Relaxed structures from a DFT study of Mo(acac)2 adsorbed on Mo(111)

They can include metastable forms and reference structures, such as a clean host or a free molecule. Learned potentials proposed many of the starting structures, and made any amorphous part.

A slab (C10H14Mo109O4), relaxed in rev-vdW-DF2 with the first 54 atoms held:
137
Lattice="13.3588 0 0 -6.6794 11.5691 0 0 0 27.5" pbc="T T F"
Mo 0 2.571 6
Mo 4.453 2.571 6
Mo 8.906 2.571 6
Mo -2.226 6.427 6
Mo 2.227 6.427 6
Mo 6.679 6.427 6
Mo -4.453 10.284 6
Mo 0 10.284 6
Mo 4.453 10.284 6
Mo 2.227 1.286 6.909
Mo 6.679 1.286 6.909
Mo 11.132 1.286 6.909
Mo 0 5.142 6.909
Mo 4.453 5.142 6.909
Mo 8.906 5.142 6.909
Mo -2.226 8.998 6.909
Mo 2.226 8.998 6.909
Mo 6.679 8.998 6.909
Mo 0 0 7.818
Mo 4.453 0 7.818
Mo 8.906 0 7.818
Mo -2.227 3.856 7.818
Mo 2.226 3.856 7.818
Mo 6.679 3.856 7.818
Mo -4.453 7.713 7.818
Mo 0 7.713 7.818
Mo 4.453 7.713 7.818
Mo 0 2.571 8.727
Mo 4.453 2.571 8.727
Mo 8.906 2.571 8.727
Mo -2.226 6.427 8.727
Mo 2.227 6.427 8.727
Mo 6.679 6.427 8.727
Mo -4.453 10.284 8.727
Mo 0 10.284 8.727
Mo 4.453 10.284 8.727
Mo 2.227 1.286 9.636
Mo 6.679 1.286 9.636
Mo 11.132 1.286 9.636
Mo 0 5.142 9.636
Mo 4.453 5.142 9.636
Mo 8.906 5.142 9.636
Mo -2.226 8.998 9.636
Mo 2.226 8.998 9.636
Mo 6.679 8.998 9.636
Mo 0 0 10.545
Mo 4.453 0 10.545
Mo 8.906 0 10.545
Mo -2.227 3.856 10.545
Mo 2.226 3.856 10.545
Mo 6.679 3.856 10.545
Mo -4.453 7.713 10.545
Mo 0 7.713 10.545
Mo 4.453 7.713 10.545
Mo -2.226 6.431 11.433
Mo 0.002 2.57 11.467
Mo 4.454 2.569 11.454
Mo 8.902 2.571 11.467
Mo 2.215 6.425 11.464
Mo 6.689 6.425 11.464
Mo -4.448 10.285 11.472
Mo -0.005 10.284 11.473
Mo 4.452 10.284 11.475
Mo 2.228 1.283 12.389
Mo 6.681 1.283 12.39
Mo 11.132 1.264 12.377
Mo -0.008 5.137 12.386
Mo 4.455 5.143 12.395
Mo 8.918 5.137 12.387
Mo -2.225 8.986 12.366
Mo 2.231 9.001 12.394
Mo 6.676 9 12.393
Mo 0.002 0.011 13.303
Mo 8.906 0.011 13.302
Mo 11.134 3.837 13.278
Mo 2.221 3.861 13.292
Mo 6.686 3.861 13.291
Mo -4.425 7.722 13.282
Mo -0.028 7.722 13.284
Mo 4.454 7.695 13.291
Mo -2.227 11.55 13.305
Mo -0.035 2.58 14.241
Mo 4.456 2.577 14.241
Mo 8.949 2.582 14.242
Mo -2.226 6.402 14.173
Mo 2.201 6.444 14.249
Mo -4.449 10.253 14.223
Mo 0 10.252 14.225
Mo 6.714 6.447 14.254
Mo 4.454 10.291 14.282
Mo 2.248 1.292 15.014
Mo 6.662 1.291 15.014
Mo 0.001 5.108 15.047
Mo 4.457 5.142 15.008
Mo 8.911 5.101 15.046
Mo 2.237 8.997 15.012
Mo 6.675 8.997 15.008
Mo 11.138 1.263 15.11
Mo -2.221 9.051 15.162
Mo 2.234 3.852 15.745
Mo 6.678 3.851 15.743
Mo 4.455 7.693 15.735
Mo -6.604 11.529 15.738
Mo 2.15 11.536 15.738
Mo 4.448 0.085 15.797
Mo 0.029 7.614 15.934
Mo 8.889 7.629 15.938
Mo -2.222 3.9 16.012
Mo -2.224 6.464 16.688
O 11.115 2.126 17.133
C -2.245 9.577 17.394
C -3.552 8.939 17.626
C -0.94 8.96 17.639
H -2.254 10.64 17.764
O -3.633 7.589 17.885
O -0.822 7.617 17.882
H -4.66 10.767 17.927
H 0.148 10.807 17.903
O -2.222 4.721 17.957
H 1.1 9.335 18.263
H 7.78 9.28 18.309
C 0.104 9.796 18.34
H 3.479 11.491 18.293
H 5.237 11.453 18.31
C 11.078 1.852 18.417
C -4.588 9.756 18.361
C 11.045 0.403 18.756
C -2.265 4.231 19.169
C 11.067 2.853 19.395
H -4.297 9.851 19.426
H -0.162 9.887 19.411
H 11.027 0.228 19.838
H -3.163 5.9 20.146
H -1.397 5.89 20.191
C -2.286 5.243 20.267
H 11.034 2.522 20.433
H -2.314 4.772 21.256

A slab (C10H14Mo109O4), relaxed in rev-vdW-DF2 with the first 54 atoms held:
137
Lattice="13.3588 0 0 -6.6794 11.5691 0 0 0 27.5" pbc="T T F"
Mo 0 2.571 6
Mo 4.453 2.571 6
Mo 8.906 2.571 6
Mo -2.226 6.427 6
Mo 2.227 6.427 6
Mo 6.679 6.427 6
Mo -4.453 10.284 6
Mo 0 10.284 6
Mo 4.453 10.284 6
Mo 2.227 1.286 6.909
Mo 6.679 1.286 6.909
Mo 11.132 1.286 6.909
Mo 0 5.142 6.909
Mo 4.453 5.142 6.909
Mo 8.906 5.142 6.909
Mo -2.226 8.998 6.909
Mo 2.226 8.998 6.909
Mo 6.679 8.998 6.909
Mo 0 0 7.818
Mo 4.453 0 7.818
Mo 8.906 0 7.818
Mo -2.227 3.856 7.818
Mo 2.226 3.856 7.818
Mo 6.679 3.856 7.818
Mo -4.453 7.713 7.818
Mo 0 7.713 7.818
Mo 4.453 7.713 7.818
Mo 0 2.571 8.727
Mo 4.453 2.571 8.727
Mo 8.906 2.571 8.727
Mo -2.226 6.427 8.727
Mo 2.227 6.427 8.727
Mo 6.679 6.427 8.727
Mo -4.453 10.284 8.727
Mo 0 10.284 8.727
Mo 4.453 10.284 8.727
Mo 2.227 1.286 9.636
Mo 6.679 1.286 9.636
Mo 11.132 1.286 9.636
Mo 0 5.142 9.636
Mo 4.453 5.142 9.636
Mo 8.906 5.142 9.636
Mo -2.226 8.998 9.636
Mo 2.226 8.998 9.636
Mo 6.679 8.998 9.636
Mo 0 0 10.545
Mo 4.453 0 10.545
Mo 8.906 0 10.545
Mo -2.227 3.856 10.545
Mo 2.226 3.856 10.545
Mo 6.679 3.856 10.545
Mo -4.453 7.713 10.545
Mo 0 7.713 10.545
Mo 4.453 7.713 10.545
Mo 0.001 2.572 11.451
Mo 4.443 2.573 11.458
Mo 8.921 2.568 11.472
Mo -2.22 6.419 11.467
Mo 2.221 6.426 11.463
Mo 6.686 6.434 11.474
Mo -4.454 10.284 11.473
Mo 0.003 10.283 11.459
Mo 4.448 10.282 11.469
Mo 2.217 1.275 12.372
Mo 6.682 1.287 12.37
Mo 11.149 1.278 12.367
Mo 0.003 5.124 12.396
Mo 8.912 5.144 12.409
Mo 4.465 5.168 12.354
Mo -2.231 9.006 12.403
Mo 2.225 9.005 12.379
Mo 6.686 8.994 12.387
Mo 4.448 0.007 13.283
Mo 8.914 0.01 13.302
Mo -2.205 3.832 13.325
Mo 2.222 3.854 13.309
Mo 6.676 3.858 13.278
Mo -4.425 7.708 13.311
Mo -0.008 7.695 13.308
Mo 4.446 7.712 13.295
Mo 6.675 11.566 13.276
Mo 4.461 2.604 14.123
Mo 0.006 2.533 14.238
Mo 8.92 2.601 14.224
Mo 2.234 6.437 14.23
Mo -0.014 10.27 14.235
Mo 4.469 10.29 14.231
Mo -2.218 6.414 14.251
Mo 6.694 6.38 14.261
Mo -4.465 10.324 14.272
Mo 6.666 1.287 14.992
Mo 8.927 5.117 15.05
Mo 4.462 5.186 15.044
Mo -2.219 9.03 15.036
Mo 2.213 9.01 15.015
Mo 6.692 8.976 15.013
Mo 11.105 1.239 15.144
Mo 2.265 1.263 15.07
Mo 0.014 5.138 15.092
Mo -4.412 7.714 15.74
Mo 4.437 7.782 15.74
Mo 4.474 0.122 15.822
Mo 6.635 3.762 15.831
Mo 0.006 7.726 15.767
Mo 2.166 11.536 15.759
Mo -2.146 3.905 15.878
Mo 2.234 3.902 15.851
Mo 6.609 11.415 15.947
Mo 0.152 2.456 16.776
O 3.898 4.537 17.012
O 2.3 2.181 17.09
C 10.725 1.508 17.422
C 4.92 3.68 17.431
C 3.496 1.493 17.495
O 11.606 2.635 17.572
H 6.809 4.917 17.567
C 11.291 0.199 17.711
C 4.66 2.307 17.705
H 8.962 2.72 17.768
H 3.858 10.973 17.82
O 0.284 0.651 17.929
H 8.686 0.985 18.047
H -4.099 11.189 18.13
C 5.9 11.37 18.09
C 9.43 1.803 18.159
C 6.005 4.389 18.204
H 5.443 1.805 18.28
C 3.236 0.408 18.525
H 7.133 9.69 18.649
H 5.582 5.239 18.764
H 5.376 9.395 18.764
H -2.489 11.521 18.836
H 6.539 3.721 18.893
C 6.167 10.143 18.917
H 9.627 1.912 19.243
H 2.751 0.829 19.424
H 6.193 10.411 19.988

A slab (C10H14Mo109O4), relaxed in rev-vdW-DF2 with the first 54 atoms held:
137
Lattice="13.3588 0 0 -6.6794 11.5691 0 0 0 27.5" pbc="T T F"
Mo 0 2.571 6
Mo 4.453 2.571 6
Mo 8.906 2.571 6
Mo -2.226 6.427 6
Mo 2.227 6.427 6
Mo 6.679 6.427 6
Mo -4.453 10.284 6
Mo 0 10.284 6
Mo 4.453 10.284 6
Mo 2.227 1.286 6.909
Mo 6.679 1.286 6.909
Mo 11.132 1.286 6.909
Mo 0 5.142 6.909
Mo 4.453 5.142 6.909
Mo 8.906 5.142 6.909
Mo -2.226 8.998 6.909
Mo 2.226 8.998 6.909
Mo 6.679 8.998 6.909
Mo 0 0 7.818
Mo 4.453 0 7.818
Mo 8.906 0 7.818
Mo -2.227 3.856 7.818
Mo 2.226 3.856 7.818
Mo 6.679 3.856 7.818
Mo -4.453 7.713 7.818
Mo 0 7.713 7.818
Mo 4.453 7.713 7.818
Mo 0 2.571 8.727
Mo 4.453 2.571 8.727
Mo 8.906 2.571 8.727
Mo -2.226 6.427 8.727
Mo 2.227 6.427 8.727
Mo 6.679 6.427 8.727
Mo -4.453 10.284 8.727
Mo 0 10.284 8.727
Mo 4.453 10.284 8.727
Mo 2.227 1.286 9.636
Mo 6.679 1.286 9.636
Mo 11.132 1.286 9.636
Mo 0 5.142 9.636
Mo 4.453 5.142 9.636
Mo 8.906 5.142 9.636
Mo -2.226 8.998 9.636
Mo 2.226 8.998 9.636
Mo 6.679 8.998 9.636
Mo 0 0 10.545
Mo 4.453 0 10.545
Mo 8.906 0 10.545
Mo -2.227 3.856 10.545
Mo 2.226 3.856 10.545
Mo 6.679 3.856 10.545
Mo -4.453 7.713 10.545
Mo 0 7.713 10.545
Mo 4.453 7.713 10.545
Mo -2.226 6.431 11.433
Mo 0.002 2.57 11.467
Mo 4.454 2.569 11.454
Mo 8.902 2.571 11.467
Mo 2.215 6.425 11.464
Mo 6.689 6.425 11.463
Mo -4.448 10.285 11.472
Mo -0.005 10.284 11.473
Mo 4.452 10.284 11.475
Mo 2.228 1.283 12.389
Mo 6.68 1.283 12.39
Mo 11.132 1.264 12.377
Mo -0.008 5.137 12.385
Mo 4.454 5.143 12.395
Mo 8.918 5.137 12.387
Mo -2.225 8.986 12.366
Mo 2.231 9.001 12.394
Mo 6.676 9 12.393
Mo 0.002 0.011 13.302
Mo 8.906 0.012 13.302
Mo 11.134 3.838 13.278
Mo 2.221 3.861 13.292
Mo 6.686 3.861 13.291
Mo -4.425 7.721 13.282
Mo -0.028 7.722 13.284
Mo 4.454 7.695 13.291
Mo -2.227 11.55 13.305
Mo -0.034 2.58 14.24
Mo 4.456 2.577 14.241
Mo 8.949 2.581 14.242
Mo -2.225 6.403 14.173
Mo 2.201 6.445 14.249
Mo -4.449 10.253 14.223
Mo 0 10.252 14.225
Mo 6.714 6.447 14.254
Mo 4.455 10.291 14.282
Mo 2.248 1.292 15.014
Mo 6.662 1.291 15.014
Mo 0.001 5.108 15.047
Mo 4.457 5.142 15.008
Mo 8.911 5.102 15.046
Mo 2.237 8.997 15.012
Mo 6.675 8.996 15.008
Mo 11.137 1.263 15.11
Mo -2.222 9.051 15.162
Mo 2.233 3.852 15.744
Mo 6.678 3.851 15.744
Mo 4.455 7.693 15.735
Mo -6.603 11.529 15.738
Mo 2.151 11.537 15.739
Mo 4.449 0.085 15.797
Mo 0.029 7.615 15.935
Mo 8.888 7.627 15.938
Mo -2.223 3.899 16.011
Mo -2.223 6.463 16.688
O 11.131 2.125 17.132
C -2.241 9.576 17.395
C -3.547 8.94 17.626
C -0.936 8.958 17.638
H -2.248 10.639 17.765
O -3.632 7.591 17.885
O -0.821 7.614 17.883
H -4.653 10.77 17.924
H 0.153 10.804 17.906
O -2.219 4.72 17.956
H 1.103 9.331 18.265
H 7.783 9.285 18.302
C 0.108 9.792 18.341
H 3.566 11.47 18.3
H 5.324 11.469 18.302
C 11.126 1.851 18.416
C -4.585 9.759 18.358
C 11.124 0.401 18.756
C -2.231 4.23 19.169
C 11.123 2.851 19.395
H -4.297 9.853 19.424
H -0.159 9.882 19.413
H 11.123 0.226 19.838
H -3.123 5.893 20.162
H -1.357 5.896 20.173
C -2.239 5.242 20.266
H 11.117 2.521 20.433
H -2.244 4.772 21.256

A slab (C10H14Mo109O4), relaxed in rev-vdW-DF2 with the first 54 atoms held:
137
Lattice="13.3588 0 0 -6.6794 11.5691 0 0 0 27.5" pbc="T T F"
Mo 0 2.571 6
Mo 4.453 2.571 6
Mo 8.906 2.571 6
Mo -2.226 6.427 6
Mo 2.227 6.427 6
Mo 6.679 6.427 6
Mo -4.453 10.284 6
Mo 0 10.284 6
Mo 4.453 10.284 6
Mo 2.227 1.286 6.909
Mo 6.679 1.286 6.909
Mo 11.132 1.286 6.909
Mo 0 5.142 6.909
Mo 4.453 5.142 6.909
Mo 8.906 5.142 6.909
Mo -2.226 8.998 6.909
Mo 2.226 8.998 6.909
Mo 6.679 8.998 6.909
Mo 0 0 7.818
Mo 4.453 0 7.818
Mo 8.906 0 7.818
Mo -2.227 3.856 7.818
Mo 2.226 3.856 7.818
Mo 6.679 3.856 7.818
Mo -4.453 7.713 7.818
Mo 0 7.713 7.818
Mo 4.453 7.713 7.818
Mo 0 2.571 8.727
Mo 4.453 2.571 8.727
Mo 8.906 2.571 8.727
Mo -2.226 6.427 8.727
Mo 2.227 6.427 8.727
Mo 6.679 6.427 8.727
Mo -4.453 10.284 8.727
Mo 0 10.284 8.727
Mo 4.453 10.284 8.727
Mo 2.227 1.286 9.636
Mo 6.679 1.286 9.636
Mo 11.132 1.286 9.636
Mo 0 5.142 9.636
Mo 4.453 5.142 9.636
Mo 8.906 5.142 9.636
Mo -2.226 8.998 9.636
Mo 2.226 8.998 9.636
Mo 6.679 8.998 9.636
Mo 0 0 10.545
Mo 4.453 0 10.545
Mo 8.906 0 10.545
Mo -2.227 3.856 10.545
Mo 2.226 3.856 10.545
Mo 6.679 3.856 10.545
Mo -4.453 7.713 10.545
Mo 0 7.713 10.545
Mo 4.453 7.713 10.545
Mo 4.449 2.572 11.434
Mo 0.012 2.56 11.467
Mo 8.898 2.564 11.462
Mo -2.227 6.437 11.469
Mo 2.232 6.418 11.465
Mo 6.677 6.432 11.465
Mo -4.459 10.284 11.471
Mo -0.003 10.291 11.469
Mo 4.458 10.286 11.457
Mo 2.235 1.292 12.368
Mo 6.682 1.291 12.386
Mo 11.137 1.293 12.395
Mo -0.002 5.135 12.399
Mo 4.457 5.129 12.384
Mo 8.916 5.146 12.359
Mo -2.227 8.99 12.391
Mo 2.223 8.998 12.394
Mo 6.686 8.997 12.391
Mo 11.123 3.851 13.23
Mo 0.016 0.008 13.311
Mo 4.429 0.017 13.274
Mo 8.912 0.002 13.289
Mo 2.23 3.826 13.298
Mo 6.698 3.88 13.264
Mo 0.02 7.714 13.294
Mo 4.452 7.708 13.298
Mo 8.894 7.692 13.302
Mo -0.006 2.601 14.236
Mo 4.48 2.569 14.182
Mo 8.905 2.605 14.219
Mo -2.208 6.387 14.229
Mo 2.239 6.386 14.249
Mo 6.691 6.382 14.244
Mo -4.417 10.292 14.217
Mo -0.038 10.304 14.249
Mo 4.455 10.277 14.24
Mo 6.733 1.316 15.027
Mo 11.146 1.307 15.018
Mo -0.032 5.128 15.029
Mo 4.466 5.159 15.045
Mo -2.228 8.975 15
Mo 2.227 9.001 15.009
Mo 6.685 8.998 15.018
Mo 8.968 5.132 15.109
Mo 2.182 1.263 15.155
Mo 0.026 7.716 15.729
Mo 4.448 7.729 15.748
Mo 2.247 11.562 15.739
Mo -4.457 7.788 15.76
Mo 6.632 11.517 15.79
Mo 4.505 0.009 15.931
Mo 11.097 3.829 15.913
Mo 2.328 3.906 15.926
Mo 6.626 3.843 15.97
Mo 4.465 2.55 16.708
C 1.834 0.855 17.425
C 9.533 4.914 17.482
C 3.078 0.078 17.655
C 1.656 2.261 17.709
C 8.113 4.563 17.679
H -2.49 6.617 17.744
H 0.938 0.271 17.766
O 10.493 3.936 17.763
H 7.471 5.439 17.843
O 4.259 0.771 17.877
H -0.496 2.178 17.925
O 2.697 3.11 17.873
C 7.485 3.333 18.017
O 6.121 3.406 17.971
H 9.12 7.015 17.983
H 7.506 1.197 18.148
H 9.145 1.976 18.081
C -3.448 6.239 18.128
H -4.553 9.768 18.1
H 0.203 3.798 18.187
C 0.369 2.722 18.337
C 8.118 2.059 18.467
H -2.802 9.806 18.466
C -3.732 10.394 18.488
H -3.37 6.118 19.226
H 0.423 2.526 19.424
H -3.959 10.653 19.541
H 8.174 2.043 19.57
